{"formula": "orthorhombic MgScO(BO3)", "sg": "Pmc21", "xc": "r2SCAN", "hole effective mass along the b axis [m₀]": 4.7, "m_h* along a [m₀]": 10, "effective mass of holes in the c direction [m₀]": 20}
{"formula": "Ba3ScSn2O9", "sg": "P-3m1", "xc": "r2SCAN", "ρλ along the worst axis [×10⁻¹⁶ Ω m²]": 51.0, "transport spin polarisation [%]": -99}
{"formula": "orthorhombic Sr3As4S9", "sg": "Pna21", "xc": "r2SCAN", "calculated lowest direct bandgap [eV]": 1.96}
{"formula": "tetragonal SrScPt2Al", "sg": "I-4m2", "xc": "r2SCAN", "L* (CIELAB colour)": 72, "redness (a*)": -1, "CIELAB b*": 5, "metric chroma C*_ab": 5}
{"formula": "monoclinic Cs2PaBr2Cl4", "sg": "C2/m", "xc": "r²SCAN+rVV10", "spacing between the uppermost valence band and the next one of like spin [eV]": 2.72, "energy separation between the spin-up and spin-down valence-band maxima [eV]": 2.75}
{"formula": "tetragonal LaSnGe2", "sg": "P4/mmm", "xc": "r2SCAN", "real dielectric function ε_1(633 nm)": -17, "imaginary part of the dielectric constant at a wavelength of 633 nm": 21}
{"formula": "monoclinic C18H14Cl2CoN2", "sg": "P2/c", "xc": "HSE06", "calculated VBM–CBM gap [eV]": 3.58}
{"formula": "hexagonal Sr2PdIn3", "sg": "P63/mmc", "xc": "r2SCAN", "small-sphere absorption in water over the 400–700 nm range [μm²/μm³]": 20, "small-sphere absorption in water over the 700–1350 nm range [μm²/μm³]": 6.4}
{"formula": "Co3U2O8", "sg": "Pnnm", "xc": "r²SCAN+U", "magnitude of the spin contribution to the cobalt magnetic moment in the presence of SOC [Bohr magnetons]": 2.54, "magnitude of the spin contribution to the uranium magnetic moment in the presence of SOC [Bohr magnetons]": 0.82}
{"formula": "monoclinic Sn3BrF5", "sg": "P21/c", "xc": "r2SCAN", "2p orbital population per F atom (occupied states)": 5.6, "fluorine 2p band centre (filled states only, valence band top at zero) [eV]": -4.65}
{"formula": "monoclinic lithium tetraiodoindate (LiInI4)", "sg": "P21/c", "xc": "r²SCAN+rVV10", "electron effective mass [m₀]": 1.80}
{"formula": "Y2ZrPd3Al3", "sg": "Amm2", "xc": "r2SCAN", "N_4d(E_F) of Y in states/(eV·Y atom)": 0.81, "N_4d(E_F) of Zr in states/(eV·Zr atom)": 1.04, "N_4d(E_F) of Pd in states/(eV·Pd atom)": 0.17, "N_3p(E_F) of Al in states/(eV·Al atom)": 0.61}
{"formula": "vanadium(IV) oxide(A)", "sg": "P4/ncc", "xc": "r²SCAN+U", "net spin moment [μB per atom]": 0.00}
{"formula": "monoclinic VW3P8", "sg": "Cm", "xc": "r2SCAN", "bulk modulus B [GPa]": 185}
{"formula": "orthorhombic Ti3Au2Ga3", "sg": "Immm", "xc": "r2SCAN", "N_3d(E_F) of Ti in states/(eV·Ti atom)": 1.07, "N_5d(E_F) of Au in states/(eV·Au atom)": 0.13, "N_4s(E_F) of Ga in states/(eV·Ga atom)": 0.032, "N_4p(E_F) of Ga in states/(eV·Ga atom)": 0.19}
{"formula": "Y7Al2Te2", "sg": "Imm2", "xc": "r2SCAN", "shear modulus [GPa]": 31.4, "elastic modulus [GPa]": 79.8, "negative ratio of transverse to axial strain": 0.27, "ρ [g cm⁻³]": 4.90, "incompressibility K [GPa]": 58.2, "universal elastic anisotropy (A_U)": 0.68}